{"compound": "SiMe3Cl adsorbed on Si(111), with one CH3 on each top Si atom", "system": "intact molecule, surface coverage 0.87 nm^-2", "method": "r²SCAN+rVV10", "shortest nonbonded distance from adsorbate H to surface H [Å]": 2.35}